Computed values

| Crystal | Case | Method | Remark | Calculated band gap of the thin slab before the reaction step, including surface states [eV] | Position of the slab's highest filled level prior to reaction, with the vacuum level set to zero [eV] | E_LUMO (slab, before reaction, vs. vacuum) [eV] | Calculated E_g of the thin slab at the TS, surface states included [eV] | Calculated gap between the highest occupied and lowest unoccupied levels of the thin slab with adsorbed products, including surface states [eV] |
|---|---|---|---|---|---|---|---|---|
| Si(110) surface with each topmost Si atom bonded to one H atom | etch step (*Si)(*SiH)2SiCl + HF(g) → (*Si)(*SiH)SiClF + *SiH2 (HF breaking the Si-Si chain bond), 1.25 nm² cell | HSE06-D3(BJ)//r2SCAN+rVV10 | its k-points omit Γ, so the gap may be too wide | 2.51 | -5.71 | -3.20 | 2.47 | 2.47 |